DFT results

- m-HfO2, F_{i}–C_{O} complex, 0 charge state, spin-1/2, at the O site with 3 Hf neighbors at an average distance of 2.08 Å, near-C1 symmetry: PBEsol on HSE06 geometries (remark: a lower, rearranged state exists) N↑ − N↓ summed over all C atoms 0.62 electrons, N↑ − N↓ summed over all F atoms 0.03 electrons, N↑ − N↓ summed over all Hf atoms 0.10 electrons, N↑ − N↓ summed over all O atoms 0.25 electrons
- β-Si3N4(0001) passivated by 6.0 NH2 and 6.0 NH per nm², etch step (*N)2(*NH)Si(NH2) + HF(g) → (*N)2(*NH)SiF + NH3(g) (HF replacing NH2), surface unit cell of 1.50 nm²: ωB97M-V//r²SCAN+rVV10 with a CCSD(T) cluster correction (remark: not checked against measurements) ΔE_ads before reaction (negative if bound) -0.63 eV, ΔE (separated reactants → separated products) -0.99 eV, reaction energy from the separated reactants to the adsorbed products, before desorption -1.29 eV, product desorption energy 0.30 eV
- a 4-layer stack of WSe2 in AbA BcB AbA BaB stacking, sites lettered from the bottom, anions in capitals: r²SCAN+rVV10 (remark: not checked against measurements) change in average atomic-site electrostatic potential from layer 1 to layer 2 (numbered from the bottom up) -38.9 mV, net electron transfer from layer 1 to the overlying layer 2 1.36 ×10¹² cm⁻², change in average atomic-site electrostatic potential from layer 2 to layer 3 (numbered from the bottom up) 46.6 mV, net electron transfer from layer 2 to the overlying layer 3 -1.46 ×10¹² cm⁻², change in average atomic-site electrostatic potential from layer 3 to layer 4 (numbered from the bottom up) -6.7 mV, net electron transfer from layer 3 to the overlying layer 4 0.10 ×10¹² cm⁻²
- the gas-phase reaction Ca(NEt2)2 → CaH(NEt2) + EtN=CHMe: ωB97M-V//PBE0-D3(BJ) (remark: not checked against measurements) ΔH_rxn at 298 K 152.7 kJ/mol, reaction Gibbs free energy at 298 K and 1 bar 95 kJ/mol, reaction Gibbs free energy at 500 K and 1 bar 53 kJ/mol, reaction Gibbs free energy at 700 K and 1 bar 10 kJ/mol